Fe5Co [P4/mmm] by DFT-r2SCAN → site-resolved magnetic moment (Co) 1.90 μB